Computed values

* tetragonal lutetium niobate (LuNbO4) (space group P-4m2, No. 115): PBEsol cell parameter a 3.535 angstrom, c 5.301 angstrom, density ρ 8.322 g/cm³, average nearest-neighbor distance ⟨dNN⟩ 2.062 angstrom